DFT results

At the r²SCAN level, P at a vacancy trap on the Mo sublattice of trimolybdenum silicide (space group Pm-3n) (P adjacent to 6 Mo and 3 Si) shows a vibrational energy ħω of P in the fixed host (lowest of three modes) of 11 meV, a vibrational energy ħω of P in the fixed host (middle of three modes) of 34 meV and a vibrational energy ħω of P in the fixed host (highest of three modes) of 55 meV.